Calculated properties

Within r²SCAN+rVV10, La2N in #164 is found to have an unscreened free-electron (Drude) plasma energy of 2.45 eV, a lowest volume plasmon energy E_p of 11.23 eV, a plasmonic FOM (−Re ε/Im ε) at 633 nm of 0.47, an absorptance averaged over the solar spectrum in the opaque limit of 50 %, a daylight transmittance of a 10 nm film of 55 % and a mean imaginary dielectric constant ε₂ due to interband transitions at wavelengths of 800 to 2500 nm of 30.